Simulation summary

## NiAlGe in F-43m, Zn substituting for Ni, 1 in 8
PET-OMat-S (machine-learned potential) results
substitution energy: 1.4 eV

## CdSnP₂ chalcopyrite, tungsten at the tin position (WSn), sublattice concentration 1/8
r2SCAN meta-GGA results
calculated gap between filled and empty levels: 0.147 eV
calculated widest gap near the Fermi level: 0.203 eV
measured: undoped CdSnP2 (I-42d): band gap 1.23 eV (77 K, direct, A transition, photoluminescence)

## Sn₂TeSeO₁₀ in #5
r2SCAN meta-GGA results
onset of strong absorption (10 per μm): 3.315 eV
reflectance at 589 nm: 11.57 %
refractive index at 589 nm: 2.031
extinction coefficient at 589 nm: 0.016
refractive index at 193 nm: 1.880
extinction coefficient at 193 nm: 0.503

## MgHf2Pd9 in P4/mmm, neutral Pd vacancy (site 4 of 4), 24-atom cell
r2SCAN+SOC results
density of states within about 0.4 eV of the Fermi level: 0.410 states/eV per atom